r²SCAN predicts that a (112) slab of AlSmO₃ perovskite has a surface energy of 1.63 J/m2.
r²SCAN+rVV10 gives a (211) slab of Ga₂SiTe (space group I4̄2d, No. 122) a surface energy of 0.84 J/m2.
r²SCAN+rVV10 gives the (0001) surface of Y7N6F2 (space group R-3m) a surface energy of 0.36 J/m2.
r²SCAN gives a (0001) slab of rubidium gallium oxide (RbGa₃O₅) (space group R3̄c, No. 167) a surface energy of 0.40 J/m2.
r²SCAN predicts that a (100) slab of Sc₂ZrTaOs₄ intermetallic (space group P4/mmm, No. 123) has a surface energy of 2.75 J/m2.
r²SCAN gives a (111) slab of Co₄YB₂C (space group Cmmm, No. 65) a surface energy of 1.95 J/m2.
r²SCAN predicts that a (331) slab of magnesium nickel germanide (Mg₃Ni₂Ge) (space group Fd3̄m, No. 227) (NM calculation) has a surface energy of 1.34 J/m2.
r²SCAN+rVV10 gives a (011̄3) slab of In₂ZnAs₂Te (space group P3m1, No. 156) a surface energy of 0.68 J/m2.
r²SCAN+rVV10 gives a (011) slab of cesium cadmium sulfide (Cs₂Cd₃S₄) (space group Ibam, No. 72) a surface energy of 0.51 J/m2.
r²SCAN gives the (11-20) surface of Zr2W3Re (space group R-3m) a surface energy of 3.20 J/m2.
r²SCAN predicts that a (111) slab of yttrium nickel rhodium antimonide (Y₃Ni₂RhSb₃) (space group Pnma, No. 62) (NM calculation) has a surface energy of 1.14 J/m2.
r²SCAN gives the (100) surface of Ti3Pt2CuInSn2 (space group Imm2) a surface energy of 1.84 J/m2.
r²SCAN gives a (010) slab of scandium niobium oxide (ScNb₂O₆) (space group P2₁/c, No. 14) a surface energy of 0.97 J/m2.
r²SCAN gives a (112) slab of rubidium barium vanadium oxide (RbBa₂VO₅) (space group I4/mcm, No. 140) a surface energy of 0.56 J/m2.
r²SCAN predicts that a (013) slab of nickel aluminum silicide (Ni₃Al₂Si₃) (space group Pmmn, No. 59) (NM calculation) has a surface energy of 1.65 J/m2.
PBEsol predicts that the (102) surface of Mg2Ta2Mo3N8 (space group Cmc21) (remark: may be polar) has a surface energy of 2.57 J/m2.
r²SCAN predicts that a (1̄11) slab of AlCsAs₂Se₅ (space group P1, No. 1) has a surface energy of 0.32 J/m2.
r²SCAN predicts that a (010) slab of yttrium hafnium nitride (Y₄Hf₄N₉) (space group Immm, No. 71) has a surface energy of 1.49 J/m2.
r²SCAN+rVV10 gives a (100) slab of NbOI₃ (space group C2, No. 5) a surface energy of 0.17 J/m2.
r²SCAN predicts that the (22-1) surface of CaScGaSiO6 (space group P21/c) (remark: perhaps lowered by a distortion) has a surface energy of 1.14 J/m2.
r²SCAN+rVV10 predicts that a (0001) slab of lanthanum iridium boride (LaIr₃B₂) (space group P6/mmm, No. 191) has a surface energy of 2.19 J/m2.
r²SCAN+rVV10 predicts that a (011) slab of Bi₄O₄Se₃ (space group Amm2, No. 38) has a surface energy of 0.64 J/m2.
r²SCAN gives a (112̄0) slab of RhPd₃ZnIn₃ intermetallic (space group R3̄m, No. 166) a surface energy of 1.02 J/m2.
r²SCAN gives a (112̄1) slab of cobalt zinc boride (Co₃ZnB₂) (space group P6/mmm, No. 191) (NM calculation) a surface energy of 2.30 J/m2.
r²SCAN predicts that a (101) slab of calcium lanthanum hafnium oxide (Ca₃LaHf₄O₁₂) (space group Pm, No. 6) has a surface energy of 1.15 J/m2.
r²SCAN gives a (110) slab of titanium tantalum tungsten phosphide (TiTa₂WP₄) (space group Pmm2, No. 25) a surface energy of 2.27 J/m2.
r²SCAN+rVV10 predicts that a (0001) slab of Al₂MgSb₄I₈ (space group P3̄m1, No. 164) has a surface energy of 0.10 J/m2.
r²SCAN predicts that the (010) surface of Sc7HfW11SbO48 (space group P1) has a surface energy of 0.55 J/m2.
r²SCAN gives a (0001) slab of hafnium sulfide (HfS₂) (space group P3̄m1, No. 164) a surface energy of 0.03 J/m2.
r²SCAN+U+rVV10 gives a (001) slab of nickel molybdenum oxide (NiMo₂O₇) (space group P1̄, No. 2) a surface energy of 0.33 J/m2.
r²SCAN predicts that a (111̄) slab of gold indium gallium oxide (AuIn₇Ga₂₄O₄₈) (space group P1, No. 1) has a surface energy of 0.52 J/m2.
r²SCAN predicts that a (101) slab of copper vanadium oxide (CuV₂O₆) (space group C2/c, No. 15) has a surface energy of 0.49 J/m2.